DFT results

r²SCAN+rVV10 run on Ta28AgTe4Se4 (P-42m) finished: volume = 20 Å³ per atom
r2SCAN meta-GGA run on Mg5O4F2 (P-3m1, #164) finished: volume = 10 Å³ per atom